Computed values

LAK on r²SCAN geometries predicts that an O atom (bonded to 4 Zn; 3.16 Å from the defect) at an O vacancy holding two H (charge 0; as two H on metals; the missing O was bonded to 4 Zn; nearest metals Zn at 1.7 Å, Zn at 1.8 Å, Zn at 2.8 Å, Zn at 2.9 Å and Zn at 3.7 Å) in amorphous GaZnO_x (Ga/Zn = 1/5) (remark: such values missed their lab check; a learned potential made the glass) has a quadrupole coupling C_Q of ¹⁷O of -2.64 MHz.
optB88-vdW//rev-vdW-DF2 gives cyclo[C(C(CH3)2)CH(O)CHC(CH2)CHCH] adsorbed on Ru(0001) (remark: the same calculation in rev-vdW-DF2 missed its lab check) a formation energy (against CH4(g), H2O(g) and H2(g)) of 7.34 eV.